[PBEsol] rhombohedral LaRbSeTe (R3m, no. 160): bulk elastic modulus = 30 GPa
[MACE-MPA-0 (machine-learned potential)] Ru2ZrN (Cmmm): bulk elastic modulus = 190 GPa
[PBEsol] cubic Al2PtLi (Fm-3m, no. 225): bulk elastic modulus = 134 GPa
[SevenNet-0 (machine-learned potential)] tetragonal PbZrY (P4/nmm, no. 129): bulk elastic modulus = 71 GPa
[HSE06] TiMo3N4 (P-3m1): bulk elastic modulus = 372 GPa
[PBEsol] orthorhombic In2SrS2Se2 (Cccm, no. 66): bulk elastic modulus = 34 GPa
[PBEsol] tetragonal IrGe2 (I4/mcm, no. 140): bulk elastic modulus = 175 GPa
[SevenNet-l3i5 (machine-learned potential)] tetragonal CuRu4Nb3 (I4/mmm, no. 139): bulk elastic modulus = 232 GPa
[SevenNet-0 (machine-learned potential)] tetragonal Ga3Ni2Co (P4/mmm, no. 123): bulk elastic modulus = 158 GPa
[PBEsol] tetragonal Ba4GeP (P4/mmm, no. 123): bulk elastic modulus = 27 GPa
[PBEsol] Mg2AsSbO6 (R-3): bulk elastic modulus = 138 GPa
[PBEsol] trigonal MoNb5CN5 (P3m1, no. 156): bulk elastic modulus = 334 GPa
[PBEsol] cubic PdFe3O (Pm-3m, no. 221): bulk elastic modulus = 205 GPa
[MACE-MPA-0 (machine-learned potential)] CaMg3Ge8 (R-3m): bulk elastic modulus = 52 GPa
[PBEsol] hexagonal Cu5W (P-62m, no. 189): bulk elastic modulus = 196 GPa
[PBEsol] trigonal AlIn7N4P4 (P3m1, no. 156): bulk elastic modulus = 89 GPa
[HSE06] tetragonal Ga5IrTi (P4/mmm, no. 123): bulk elastic modulus = 123 GPa
[PBEsol] trigonal Mo4WNb (P3m1, no. 156): bulk elastic modulus = 271 GPa
[HSE06] orthorhombic Rh2NiScB2 (Cccm, no. 66): bulk elastic modulus = 234 GPa
[PET-OMat-S (machine-learned potential)] CaPb4Se3S2 (Cm): bulk elastic modulus = 49 GPa
[PBEsol] rhombohedral MgSn2Pb2Te5 (R3m, no. 160): bulk elastic modulus = 47 GPa
[PET-OMat-S (machine-learned potential)] rhombohedral In5PAs3Sb (R3m, no. 160): bulk elastic modulus = 46 GPa
[PBEsol] Cd2ZnHgTe4 (Pm): bulk elastic modulus = 43 GPa
[PBEsol] monoclinic Sr2Ba2AsSbBr2 (P2/m, no. 10): bulk elastic modulus = 26 GPa
[PBEsol] tetragonal Zn4SnSe5 (I-4, no. 82): bulk elastic modulus = 56 GPa
[PBEsol] orthorhombic Zn3Se2Te (C222, no. 21): bulk elastic modulus = 59 GPa
[PET-MAD-S 1.6 (machine-learned potential)] monoclinic Cs5F4I (C2/m, no. 12): bulk elastic modulus = 12 GPa
[PET-OMat-S (machine-learned potential)] orthorhombic Rh2Lu2Sb (Immm, no. 71): bulk elastic modulus = 114 GPa
[PET-OMat-S (machine-learned potential)] cubic GaPtTa (F-43m, no. 216): bulk elastic modulus = 166 GPa
[HSE06] tetragonal SnGdN (P4/nmm, no. 129): bulk elastic modulus = 34 GPa
[PBEsol] tetragonal Mo3Ta2HfC6 (P4/mmm, no. 123): bulk elastic modulus = 332 GPa
[SevenNet-l3i5 (machine-learned potential)] Ca2ZnO3 (Immm): bulk elastic modulus = 98 GPa